## tetragonal intermetallic Ag5Zn3 (space group P4/mmm)
r2SCAN results
reflectance (450 nm): 59 %
reflectance (550 nm): 80 %
reflectance (633 nm): 93 %
reflectance (650 nm): 94 %

## monoclinic intermetallic Au8InAl2 (space group C2/m)
r2SCAN results
reflectance (450 nm): 64 %
reflectance (550 nm): 70 %
reflectance (633 nm): 74 %
reflectance (650 nm): 75 %